First-principles data

| Crystal | Functional | Interface energy [J/m²] |
|---|---|---|
| InGaP₂(001) contacted by Mo₃Ga | r²SCAN | 0.71 |
| ScGa on AlN(10-10) | r²SCAN | 1.24 |
| AlN(0001̄) contacted by Mg₅Ga₂ | r²SCAN | 1.42 |
| α-Ga₂O₃(112̄0) contacted by Mg₃La | r²SCAN | -5.85 |
| TiCu2Al on 6H-SiC(000-1) | r²SCAN | 1.75 |
| InAlAs₂(110) contacted by TiNi | r²SCAN | 0.21 |
| CdTe(110) contacted by YCu₂ | r²SCAN | -0.90 |
| AlGaSb₂(001) contacted by Er | r²SCAN | -1.96 |